| Crystal | Functional | Result | experiment |
|---|---|---|---|
| rock-salt cadmium oxide | DFT-LDA | longitudinal sound speed in the polycrystalline material 5.221 km/s; polycrystalline transverse sound velocity 2.457 km/s; θD from the mean sound velocity 354.3 K | Debye temperature 255 K (NaCl type, 298 K, diffraction, X-ray Debye-Waller factors) |
| damiaoite (PtIn₂) | optB86b-vdW | density of states N(E) averaged over approximately EF ± 0.2 eV 0.388 states/eV per atom; average Fermi velocity 11.12 10⁵ m/s | - |